DFT results

amorphous InGaZnO4 (cooled at 270 K/ps), O atom (bonded to 2 Ga and 1 Zn; 3.25 Å from the defect) at interstitial H (charge -1; as a hydroxyl; nearest metals Zn at 2.4 Å, Ga at 2.4 Å, Ga at 2.5 Å, In at 2.7 Å and Zn at 2.7 Å) by LAK on r2SCAN geometries (remark: such values missed their lab check; a learned potential made the glass; the structure isn't a minimum in HSE06; it may ionize in a larger cell; metals trap two of the electrons, and in HSE06 such forms are almost never as stable as charge +1) → C_Q (e²qQ/h) of ¹⁷O 4.87 MHz